Simulation summary

* HgHfPd (P4/nmm, tetragonal): optB88-vdW computed band-gap energy 0.00 eV
* Y2Sc2CAs2 (I4/mmm, tetragonal): r2SCAN meta-GGA D(E) averaged from about 0.2 eV below to about 0.2 eV above EF 0.818 states/eV per atom
* SrCaAuAg (F-43m): WC D(E) averaged from about 0.2 eV below to about 0.2 eV above EF 0.734 states/eV per atom, Fermi-surface average of vF 5.916 10⁵ m/s
* In4NAs3 (Amm2, orthorhombic): DFT-LDA cell volume per atom 23.7 Å³/atom